DD-PBE0 on HSE06 geometries predicts that the sodium–sodium complex (Na_Sr–Na_Sr) in tetragonal TiSrO3 in I4/mcm (charge -1, spin 1/2, about C1 symmetry, nucleus: Sr with 12 O at 2.59 to 2.93 Å, 2.79 Å from the atom with the most spin) (remark: this charge is never the stable one; some of the distortion may be the host's own; the isotropic part lacks core polarization) has an isotropic ⁸⁷Sr hyperfine coupling constant of 2.81 MHz and a b(⁸⁷Sr) (hyperfine convention A∥ = a + 2b) of -0.13 MHz.